Computed values

Task: estimate the GGA-PBEsol result for the neutral La self-interstitial (La_i) in LaYGa2Al2 (P-3m1) (24-atom cell, chemical potentials of the pure elements).
Answer: defect formation enthalpy ΔHf 1.5 eV

Q: What does r²SCAN give for a (10-11) film of CoNi2Al2 (about 9 Å thick (on the ordered crystal's own axes))?
A: The net magnetic moment μ is 0.3 μ_B/atom.

Task: estimate the GGA-PBEsol result for Mg substituting for Si in Heusler MnCo2Si (Fm-3m) (1 in 8) (remark: doubtful: the average over energy may be far from the value at the Fermi level itself, and can even change the other way).
Answer: DOS spin polarization near EF 69.77 %

Q: What does SOGGA give for NaAuC2 (P4/mmm)?
A: The cell volume per atom is 18 Å^3/atom.

Q: What does MVS give for Ba3Ta2O7 (I4/mmm)?
A: The DOS within ~0.4 eV of EF is 0.244 states/eV per atom.

Task: estimate the DD-RSH-CAM result for pyrite-type GeN2.
Answer: calculated maximum gap around the Fermi energy 4.205 eV and calculated ε(lowest unoccupied) − ε(highest occupied) 4.205 eV

Q: What does SevenNet-0 (machine-learned potential) give for a neutral Pt-on-Ni antisite (PtNi) (site 3 of 3) in CoPt3Ni2 (C2/m) (36-atom cell, chemical potentials of the pure elements)?
A: The defect formation enthalpy ΔHf is -0.1 eV.

Task: estimate the GGA-PBEsol result for V4In2CN(10-10) (P-3m1) (thickness t = 10.3 Å).
Answer: mean distance to the closest neighbouring atom 2.175 Å, film thickness t from the outermost nuclear positions 10.08 Å and minimum interatomic distance 1.881 Å

Task: estimate the GGA-PBEsol result for MgCd4Te5 (R3m).
Answer: me* 0.08 m_e

Task: estimate the HSE12 result for the (010) surface of MgZn2S2Te (Imm2) (10.2 Å film) (remark: doubtful: it includes the strain energy of another functional's geometry).
Answer: γ_surf 0.4 J/m2

Task: estimate the LDA result for a neutral Rb vacancy defect (VRb) in RbMnAs (P4/nmm) (24-atom cell, chemical potentials of the pure elements) (remark: doubtful: it includes the strain energy of another functional's geometry).
Answer: defect formation enthalpy ΔHf 1.3 eV

Q: What does GGA-PBEsol give for a neutral Se vacancy defect (VSe) (site 3 of 4) in K2B2Se7 (P-1) (44-atom cell, chemical potentials of the pure elements)?
A: The defect formation enthalpy ΔHf is 0.6 eV.

Q: What does r²SCAN+SOC give for MgPdAuZn(110) (F-43m) (thickness t = 8.8 Å)?
A: The workfunction is 4.3 eV.

Task: estimate the WC result for Ti2Se3 (R-3).
Answer: DOS within ~0.4 eV of EF 0.714 states/eV per atom

Task: estimate the r²SCAN+SOC result for Ca substituting for Mg (CaMg) in Mg3RhPd2Ga3 (P-62m) (1-in-9 replacement) (remark: doubtful: it includes the strain energy of another functional's geometry).
Answer: energy of substitution -0.1 eV

Task: estimate the LDA result for RbAgHgSe2(010) (C2/m) (thickness t = 8.8 Å).
Answer: electron affinity 3.0 eV

Task: estimate the rev-vdW-DF2 result for Ba3Sr3BiSb2Cl3 (Cm) (remark: doubtful: it includes the strain energy of another functional's geometry).
Answer: enthalpy of formation -1.6 eV/atom

Task: estimate the revM11 result for Sb substituting for Se (SbSe) in ordered PbSe0.5Te0.5 (R3m) (1-in-7 replacement).
Answer: maximum site-projected spin moment 0.154 μ_B

Q: What does vdW-DF3-opt2 give for W substituting for Ir (WIr) (site 1 of 2) in TaIr (Pmma) (with 8.33% tungsten)?
A: The DOS within ~0.4 eV of EF is 0.784 states/eV per atom.

Task: estimate the r²SCAN result for a neutral He interstitial defect (He_i) in HfAuAl (P31m) (27 atoms per supercell).
Answer: maximum atomic displacement in the host lattice 0.360 Å

Task: estimate the HSE12 result for K8BC7 (C222) (dopants on nearby sites) (remark: doubtful: it includes the strain energy of another functional's geometry).
Answer: pair binding energy (negative = bound) -1.132 eV

Task: estimate the LDA result for a neutral Al vacancy defect (VAl) in BaMnAl3 (Pm-3m) (40-atom cell, chemical potentials of the pure elements) (remark: doubtful: it includes the strain energy of another functional's geometry).
Answer: defect formation enthalpy ΔHf 3.1 eV

Q: What does r²SCAN give for Ta7MoSi4 (C2) (middle pair)?
A: The DOS within ~0.4 eV of EF is 0.576 states/eV per atom and the pair binding energy (negative = bound) is -0.058 eV.

Q: What does r²SCAN+D3(BJ) give for SrPdZnSn2(100) (P4/nmm) (thickness t = 6.8 Å) (remark: doubtful)?
A: The DOS within ~0.2 eV of EF is 0.611 states/eV per atom.

Task: estimate the HISS result for Mg4Rh3Cu(100) (I4/mmm) (thickness t = 8.7 Å).
Answer: workfunction 4.0 eV

Q: What does DD-RSH-CAM give for K substituting for La (KLa) in MgLa2GeO6 (R-3) (1-in-6 replacement)?
A: The calculated maximum gap around the Fermi energy is 4.599 eV, the calculated ε(lowest unoccupied) − ε(highest occupied) is 0.674 eV, the net μ_spin per cell is 2 μ_B and the maximum site-projected spin moment is 0.534 μ_B.

Task: estimate the vdW-DF2 result for a sheet of Hf2VS2Se4 (Cm) (2 layers).
Answer: net magnetic moment μ 0.1 μ_B/atom

Q: What does r²SCAN give for BaCo2Ga3 (Cmcm)?
A: The DOS within ~0.4 eV of EF is 0.733 states/eV per atom.

Task: estimate the HSEsol result for V5W4 (I4/mmm).
Answer: DOS within ~0.4 eV of EF 0.827 states/eV per atom

Task: estimate the PET-OMAD-S (machine-learned potential) result for a neutral V interstitial in Ti9VSi6 (P312) (32-atom cell, from the pure elements).
Answer: defect formation enthalpy ΔHf 2.3 eV

Q: What does vdW-DF-C09 give for V11Ir (Immm)?
A: The DOS within ~0.4 eV of EF is 1.243 states/eV per atom.

Q: What does HSE06+D3(BJ) give for a neutral Ga vacancy defect (VGa) (next to 1 In and 3 Se) in InGa3Se3S (R3m) (32 atoms per supercell)?
A: The calculated maximum gap around the Fermi energy is 1.009 eV and the calculated ε(lowest unoccupied) − ε(highest occupied) is 0.000 eV.